{"compound": "Ti3Nb3Pt2", "space_group": "Pmm2, #25", "method": "r²SCAN", "electron-phonon coupling constant λ": 0.280, "electrons' mean free path at 300 K [nm]": 6.537}
{"compound": "BaSn2S3", "space_group": "I4/mmm, #139", "method": "GGA-PBEsol", "remark": "doubtful: the gap is so narrow that the bands may be inverted", "hole mass (harmonic mean over directions) [m_e]": 0.089}
{"compound": "Ta5Rh2", "space_group": "I4/mmm, #139", "method": "r²SCAN", "density of states within about 0.2 eV of the Fermi level [states/eV per atom]": 0.910}
{"compound": "ordered YCl1.5I1.5", "space_group": "P-6, #174", "method": "SG4", "mean electron mass [m_e]": 0.92}
{"compound": "Ga2TaAsO8", "space_group": "Cmmm, #65", "system": "under biaxial strain of -1.2% in the (010) plane", "method": "LDA", "energy relative to the unstrained cell [meV/atom]": 6.275, "mean in-plane stress, positive in tension [GPa]": -7.967}
{"compound": "WRu5Si4", "space_group": "P4/mmm, #123", "method": "r²SCAN+SOC", "remark": "doubtful: it includes the strain energy of another functional's geometry", "energy of formation [eV/atom]": -0.54}
{"compound": "tellurium trioxide", "space_group": "Pnnm, #58", "method": "rVV10", "lowest optical phonon at the zone centre (negative if imaginary) [cm⁻¹]": 67.45}
{"compound": "InPSnS", "space_group": "R3m", "method": "PET-OMat-S (machine-learned potential)", "bulk modulus [GPa]": 32}
{"compound": "Cu2GaBS4", "space_group": "I-4, #82", "method": "r²SCAN", "transverse speed of sound in a polycrystal [km/s]": 3.416, "elastic Debye temperature [K]": 447.8}
{"compound": "Ni5Si", "space_group": "Cmmm", "method": "MS-PBEl", "energy of formation [eV/atom]": -0.28}
{"compound": "Rh10SnPb", "space_group": "C2/m, #12", "method": "r²SCAN", "energy of formation [eV/atom]": -0.05}
{"compound": "SnSe", "space_group": "P3m1", "system": "-2.4% biaxial strain in the (0001) plane", "method": "r²SCAN+rVV10", "lattice constant a [Å]": 3.827, "lattice constant c [Å]": 4.729, "density [g/cm³]": 5.474, "mean distance to the nearest neighbour [Å]": 2.718, "shortest distance from Sn to its first shell of neighbours [Å]": 2.718, "longest distance from Sn to its first shell of neighbours [Å]": 2.718, "experimental value": "unstrained SnSe (Pnma): density 6.18 g/cm³ (theoretical (fully dense) density)"}
{"compound": "Ta3NbW2Ag2", "space_group": "Pmm2, #25", "method": "OFR2", "remark": "doubtful: it includes the strain energy of another functional's geometry", "energy of formation [eV/atom]": 0.19}
{"compound": "sulfur", "space_group": "Cmme, #67", "system": "8 GPa", "method": "rev-vdW-DF2", "lowest optical phonon at the zone centre (negative if imaginary) [cm⁻¹]": 129.3}
{"compound": "TiMn2Ga", "space_group": "Fm-3m, #225", "system": "under biaxial strain of +1.2% in the (001) plane", "method": "r²SCAN+rVV10", "remark": "doubtful", "volume [Å³/atom]": 14.2}
{"compound": "Ti6SnTe2", "space_group": "P-62m, #189", "method": "WC", "density of states within about 0.2 eV of the Fermi level [states/eV per atom]": 1.228, "spin polarisation near the Fermi level [%]": 18.26, "largest spin moment on one atom [μB]": 0.257}